Simulation summary

When Ag2Ni2AsO6 in C2/m is calculated with r2SCAN, the magnetic moment per atom is 0.27 μB per atom. We ran r²SCAN with HSE06 band edges on the point defect V(Te) in Ag6W3O8(TeO3)4 in C2/c (8f site at (0.23, 0.37, 0.65), in equilibrium with the host's decomposition products) and found that its energy of defect formation with the Fermi level at the gap centre is 1.04 eV.